Computed values

With PBEsol ΔSCF on r2SCAN geometries, we obtain for the V_Te-P_Te complex in zincblende cadmium(II) telluride (F-43m) (charge +1, atom: Te with 4 Cd at 2.76 to 2.88 Å, 4.7 Å from the defect) (remark: such values missed their lab check, which had only other elements) a Te 3d core-level shift relative to the perfect crystal of 0.38 eV.